Q: What does r2SCAN+rVV10 give for a single Ru adatom on monolayer h-BN under 3% of biaxial tension?
A: The shortest distance to an B atom at the most stable adsorption site is 2.28 angstrom, the elevation above the unadsorbed surface's outermost atom at the energetically lowest site is 1.74 angstrom, the Bader charge at the preferred adsorption site is 0.25 e and the Hirshfeld spin moment (absolute value) of the adsorbed atom at its global-minimum adsorption site is 1.85 μ_B.